Simulation summary

PBEsol ΔSCF on r2SCAN+rVV10 geometries gives a C atom (bonded to O and Co; one of 2 alike) of intact adsorbed CoCp(CO)2 on hydroxylated ($\bar{1}$11) face of monoclinic-phase ZrO$_2$ bearing 4.5 bridging OH groups per square nanometer (at a coverage of 0.75/nm²) (remark: not checked against measurements; less sure, as electrons probably drifted into a level that the hole pulls down) a core-level C 1s binding-energy shift (relative to C bonded to O and Co in gaseous CoCp(CO)2) of -0.46 eV.
r2SCAN ΔSCF on r2SCAN+rVV10 geometries predicts that a C atom (in C8H24N4Ta; bonded to 3 H and N; one of 7 alike) of reacted Ta(NMe2)5 (split into C8H24N4Ta (on Si and Ti) and C2H6N (on Ti)) on bare C54-TiSi2(001) (coverage 0.64 per nm²) (remark: not checked against measurements; the thin slab distorts; the surface is metastable, as it has a lower form; other products may be lower) has a C 1s XPS chemical shift vs. C bonded to 3 H and N in gas-phase Ta[N(CH3)2]5 (adsorbate-free surface work function added) of -1.33 eV and an initial-state part of the C 1s shift (relative to C bonded to 3 H and N in gaseous Ta(NMe2)5, after adding the adsorbate-free surface's work function) of 0.58 eV.
PBEsol ΔSCF on HSE06 geometries gives a C atom (bonded to 4 Si at 1.88 Å; 3.1 Å from the defect's centre; 3.7 Å into the 4H-SiC from the interface) at a C vacancy (charge 0; 6.9 Å into the 4H-SiC from the interface) in a stack of SiO$_2$/4H-SiC(11$\bar{2}$0) (remark: atoms' shifts narrowly missed their lab check; one small model of the interface) a ΔBE (C 1s, same atom, with defect minus without) of -0.12 eV, an initial-state contribution to the C 1s core-level shift relative to the same atom without the defect of -0.03 eV and a final-state (screening) contribution to the C 1s binding energy shift relative to the same atom in the defect-free structure of -0.09 eV.
r2SCAN ΔSCF gives C on O's site next to W on Hf's site in monoclinic HfO2 in P21/c (charge +2, on the O site with 3 Hf at 2.04 to 2.14 Å, atom: C with 1 O at 1.48 Å, 1 W at 1.88 Å and 1 Hf at 2.33 Å, part of the defect) (remark: such values missed their lab check) a C 1s BE shift referenced to the C_i defect with charge +4 of -7.75 eV, an initial-state C 1s binding-energy shift with respect to the C interstitial with charge +4 of -6.29 eV and a final-state component of the C 1s CLS (vs. C_i with q = +4) of -1.46 eV.
PBEsol ΔSCF on r2SCAN+rVV10 geometries gives a C atom (in a molecule with no bond to the surface; bonded to 3 H and C; one of 2 alike) of intact adsorbed acetylacetone (enol) on α-cristobalite SiO2(101) with 4.9 single silanols per nm² (coverage 0.61 per nm²) (remark: not checked against measurements) a C 1s core-level shift relative to C bonded to 3 H and C in gas-phase Hacac, averaged over 2 such atoms of -0.24 eV.
PBEsol ΔSCF on r2SCAN+rVV10 geometries gives a C atom (in C2H3O2; bonded to 2 O and C) of reacted acetic acid (split into C2H3O2 (on Al) and H (on O)) on pristine am-Al$_2$O$_3$ surface (at a coverage of 0.90/nm²) (remark: not checked against measurements; one small patch, and a learned potential made the glass; other products may be lower; less sure, as electrons probably drifted into a level that the hole pulls down) a C 1s core-level shift (CLS) from the line of C with bonds to 2 O and to C in gas-phase AcOH of -0.77 eV.
r2SCAN ΔSCF on r2SCAN+rVV10 geometries gives a C atom (bonded to O and Co; one of 5 alike) of intact adsorbed dicobalt hexacarbonyl tert-butylacetylene on bare Ge(100) in the p(2×2) buckled-dimer reconstruction (at a coverage of 0.78/nm²) (remark: not checked against measurements; partly dissociated, with a bond stretched by over 18%; less sure, as electrons probably drifted into a level that the hole pulls down) a core-level C 1s binding-energy shift (relative to C bonded to O and Co in gaseous CCTBA, a mean over 6 such atoms) of -1.25 eV and a final-state (screening) part of the C 1s shift (relative to C bonded to O and Co in gaseous CCTBA, a mean over 6 such atoms) of -1.52 eV.
PBEsol ΔSCF on r2SCAN+rVV10 geometries gives a C atom (in C13H17HfO; bonded to 3 H and O) of reacted Hf(MeCp)2Me(OMe) (split into C13H17HfO (on O) and CH3 (on Ru)) on Ru(0001)-p(2×2)-O (θ = 1/4, hcp sites) (at a coverage of 0.57/nm²) (remark: not checked against measurements; other products may be lower) a core-level C 1s binding-energy shift (relative to C bonded to 3 H and O in gaseous Hf(MeCp)2Me(OMe), after adding the adsorbate-free surface's work function) of -0.54 eV.